Calculated properties

alpha-Al2O3, aluminum monovacancy, charge +1, spin 1, about C1 symmetry, nucleus: Al with 6 O at 1.82 to 1.98 Å, 1.93 Å from the atom with the most spin
functional: HSE
remark: the state is in doubt
quadrupole coupling constant CQ(²⁷Al): 3.19 MHz
electric field gradient asymmetry parameter: 0.88
site spin magnetisation (Voronoi-cell integration): -0.006 electrons
l = 0 projected spin population in the atom's PAW sphere: -0.003 electrons
p-orbital spin population in the atom's PAW sphere: -0.004 electrons
d-orbital spin population in the atom's PAW sphere: -0.001 electrons

wurtzite AlN in P6_3mc, no. 186, oxygen-on-nitrogen substitution, charge 0, spin 1/2, about Cs symmetry, nucleus: Al with 1 O at 1.85 Å and 3 N at 1.86 to 1.89 Å, 3.21 Å from the atom with the most spin
functional: r2SCAN on HSE06 geometries
remark: this charge is never the stable one
quadrupole coupling constant CQ(²⁷Al): 8.44 MHz
site spin magnetisation (Voronoi-cell integration): 0.010 electrons